{"compound": "SiH3Br on a C54 TiSi2(131) surface terminated by both Si and Ti atoms (indexed with a < b < c)", "method": "rev-vdW-DF2", "remark": "some starts fell apart, so it may be short-lived", "d(Si_ads–Ti_surf), shortest [Å]": 2.56, "d(H_ads–Ti_surf), shortest [Å]": 1.85, "d(Br_ads–Ti_surf), shortest [Å]": 2.48, "longest intra-adsorbate Si-H bond length [Å]": 1.66, "adsorbate Si–Br bond length [Å]": 2.71}